Formula  Case  Method  Remark  Result
wurtzite AlN with Ge replacing Al at the 180° domain wall on (10-10)  zigzag inversion domain boundary (IDB*), charge state q = +1, one defect per 185 Å² of wall  PBEsol on r2SCAN+rVV10 geometries  not checked against measurements; uncorrected for its images' field, which can attract the wall  binding energy of the defect to the domain wall, positive for attraction 0.017 eV; absolute value of the defect energy difference between the two domains 0.000 eV
wurtzite AlN with Si replacing Al at the 180° domain wall on (21-30)  +2% biaxial basal-plane strain, IDB* whose step shifts kinks spaced 2½ cells apart, defect in charge state +1, 82 Å² of boundary per defect  r2SCAN on r2SCAN+rVV10 geometries  not checked against measurements; uncorrected for its images' field, which can attract the wall  binding energy of the defect to the domain wall, positive for attraction 0.082 eV; absolute value of the defect energy difference between the two domains 0.000 eV
Sc_Al + V_N complex at the (10-10)-plane 180° domain wall in wurtzite AlN  m-plane IDB*, defect in the +1 charge state at (0.333, 0.667, 0) + (0.333, 0.667, -0.5), nonpolar parent setting, areal density 1/(93 Å²)  r2SCAN+rVV10  not checked against measurements; uncorrected for its images' field, which can attract the wall  binding energy of the defect to the domain wall, positive for attraction 0.246 eV; absolute value of the defect energy difference between the two domains 0.225 eV
Ti(Zr) substitutional point defect at the 180° domain wall with (010) wall plane in FE orthorhombic Pca2_1 ZrO<sub>2</sub>  opposite tetragonal-mode signs in the two domains, no polar-layer offset (locally Pbca), q = 0, defect at nonpolar parent coordinates (0, 0, 0), 54 Å² of DW per defect  LDA on r2SCAN+rVV10 geometries  not checked against measurements  binding energy of the defect to the domain wall, positive for attraction 0.006 eV; absolute value of the defect energy difference between the two domains 0.001 eV
wurtzite AlN with C replacing N at the 180° domain wall on (10-10)  zigzag inversion domain boundary (IDB*), charge state q = -1, one defect per 93 Å² of wall  PBEsol on r2SCAN+rVV10 geometries  not checked against measurements; uncorrected for its images' field, which can attract the wall  binding energy of the defect to the domain wall, positive for attraction 0.026 eV; absolute value of the defect energy difference between the two domains 0.000 eV
Si in place of Zr at the 180° domain wall on (100) in polar orthorhombic (Pca21) ZrO2  with the tetragonal pattern kept and the polar layers in register, charge 0, defect at (0, 0, 0) of the non-polar parent's cell, one defect per 51 Å² of wall  r2SCAN+rVV10  not checked against measurements; the defect partly reverses its neighbours; the two domains differ here, though by symmetry they shouldn't; the wall slides freely from some places; the fixed cell favours places midway through a step  binding energy of the defect to the domain wall, positive for attraction 0.414 eV
La in place of Hf at the 180° domain wall on (010) in polar orthorhombic (Pca21) Hf0.5Zr0.5O2  with the tetragonal pattern kept and the polar layers in register, cations ordered in planes that alternate along c, charge -1, defect at (0, 0, 0) of the non-polar parent's cell, one defect per 53 Å² of wall  LDA on r2SCAN+rVV10 geometries  not checked against measurements; the wall slides freely from some places; uncorrected for its images' field, which can attract the wall  binding energy of the defect to the domain wall, positive for attraction 0.256 eV
Gd(Zr) substitutional point defect at the 180° domain wall with (010) wall plane in FE orthorhombic Pca2_1 ZrO<sub>2</sub>  opposite tetragonal-mode signs in the two domains, no polar-layer offset (locally Pbca), q = -1, defect at nonpolar parent coordinates (0, 0, 0), 54 Å² of DW per defect  r2SCAN+rVV10  not checked against measurements; uncorrected for its images' field, which can attract the wall  binding energy of the defect to the domain wall, positive for attraction 0.053 eV; absolute value of the defect energy difference between the two domains 0.001 eV